Calculated properties

Ge2Sn2TeSSe2 in Cm | LDA (remark: doubtful: it includes the strain energy of another functional's geometry) | formation energy referenced to the Cm phases of GeSnSSe and GeSnTeSe 12.54 meV/atom